Computed values

| Crystal | Symmetry | System | Method | Near-Fermi-level density of states (DOS, window half-width ≈ 0.2 eV) [states/eV per atom] | E(ε) − E(0) [meV atom⁻¹] | avg. in-plane stress (+ = tension) [GPa] |
|---|---|---|---|---|---|---|
| In₂Al₂N₃As | Pm | -2% isotropic strain within the (001) plane | SOGGA | 0.141 | 8.362 | -4.312 |